First-principles data

magnesium cobalt oxide (MgCo$_3$O$_4$) (Pm, #6) | rigid-ion Morse (force field) | lowest zone-center optical phonon frequency (negative if imaginary): 94.29 cm⁻¹